DFT results

We ran r²SCAN on RbAgF3 (space group I4/mcm) and found that its wavelength of the reflectance dip is 630 nm and its reflectivity at the dip wavelength is 60 %.